Simulation summary

Task: estimate the HSE06 result for the N-Be pair (N_B–Be_B) in h-boron nitride (at the measured lattice, charge 0, spin 1/2, about Cs symmetry, nucleus: B with 3 N at 1.43 to 1.48 Å, 2.47 Å from the atom with the most spin) (remark: in a test radical the isotropic part was over 25% off the all-electron value).
Answer: principal ¹¹B hyperfine coupling constant of smallest magnitude -1.66 MHz, intermediate-magnitude principal value of the ¹¹B hyperfine tensor -3.48 MHz, largest-magnitude principal value of the ¹¹B hyperfine tensor -4.02 MHz and core spin-polarisation contribution to the ¹¹B Fermi contact term -0.23 MHz